DFT (PBEsol) predicts that La2YAlO6 (No. 148) has a hole mass (harmonic mean over directions) of 1.425 m_e.

rev-vdW-DF2 gives MgPbGe2N4 (Cm) (remark: doubtful) a hole mass (harmonic mean over directions) of 1.062 m_e.

r2SCAN+rVV10 predicts that ZnSnO2 (No. 99) (using the CdSnO2 cell parameters) has a hole mass (harmonic mean over directions) of 1.170 m_e.

SCAN gives CdZn5S5Se (No. 156) a hole mass (harmonic mean over directions) of 0.457 m_e.

DFT (PBEsol) predicts that Ga2AlAs3 (No. 44) (+1.6% strain applied along the [010] axis) has a hole mass (harmonic mean over directions) of 0.089 m_e.

DFT (PBEsol) predicts that InFe3O6 (R3) has a hole mass (harmonic mean over directions) of 1.638 m_e and a largest spin moment on one atom of 3.750 μB.

DFT-LDA gives Ge3Hf3N8 (No. 174) a hole mass (harmonic mean over directions) of 1.277 m_e.

revPBE gives SnGe2C3 (No. 9) (P1-ordered) a hole mass (harmonic mean over directions) of 0.313 m_e.

DFT (PBE) gives HfS2O6 (No. 205) a hole mass (harmonic mean over directions) of 2.729 m_e.

GLLB-SC gives hexagonal InGaO3 (P63/mmc) (-3% biaxial strain in the (11-20) plane) a hole mass (harmonic mean over directions) of 1.773 m_e.

PBE+D3(BJ) gives LiOH (P4/nmm) (-1% biaxial strain in the (001) plane) a hole mass (harmonic mean over directions) of 1.771 m_e, an energy relative to the unstrained cell of 0.611 meV/atom and a mean in-plane stress, positive in tension of -0.821 GPa.

r2SCAN meta-GGA predicts that InGa2N3 (I-4m2) (+2% uniaxial strain along [001]) has a hole mass (harmonic mean over directions) of 0.255 m_e, an energy relative to the unstrained cell of 2.373 meV/atom and a uniaxial stress, positive in tension of 3.126 GPa.

BLYP+D3 gives rutile SnO2 (P42/mnm) (at 8 GPa) a hole mass (harmonic mean over directions) of 1.478 m_e.

GLLB-SC gives cubic BaSnO3 (No. 221) (-0.5% strain applied along the [001] axis) (remark: doubtful) a hole mass (harmonic mean over directions) of 1.205 m_e.

DFT (PBEsol) gives W3MoS4Se4 (No. 156) (under biaxial strain of -1% in the (0001) plane) a hole mass (harmonic mean over directions) of 0.818 m_e.

DFT (PBEsol) predicts that ordered GaP0.2As0.8 (No. 160) has a hole mass (harmonic mean over directions) of 0.072 m_e.

r2SCAN meta-GGA predicts that Cs2PbSnF6 (No. 123) has a hole mass (harmonic mean over directions) of 0.308 m_e.

PBE+D3(BJ) predicts that Li2GeS3 (No. 9) (+2.25% shear deformation between [001] and [010]) (remark: doubtful) has a hole mass (harmonic mean over directions) of 0.830 m_e.

DFT (PBE) predicts that Pb3CdSSe3 (No. 160) (under biaxial strain of -2% in the (0001) plane) has a hole mass (harmonic mean over directions) of 0.232 m_e, an energy relative to the unstrained cell of 5.918 meV/atom and a mean in-plane stress, positive in tension of -1.695 GPa.

DFT (PBE) gives PbSrTi2O6 (I-42m) (remark: doubtful) a hole mass (harmonic mean over directions) of 1.132 m_e.

r2SCAN meta-GGA gives NaBaF3 (No. 221) a hole mass (harmonic mean over directions) of 2.140 m_e.

optB88-vdW predicts that Sr2HfZrO6 (No. 25) (P = 6 GPa) (remark: doubtful) has a hole mass (harmonic mean over directions) of 1.232 m_e.

DFT (PBE) predicts that LaCuZr2O6 (No. 123) (remark: doubtful) has a hole mass (harmonic mean over directions) of 3.268 m_e.

In experiments on CuCl (F-43m), the hole mass is 2 m_e (from emission band temperature shift, exciton-electron collision emission). r2SCAN+D3(BJ) predicts that gamma-CuCl has a hole mass (harmonic mean over directions) of 0.956 m_e.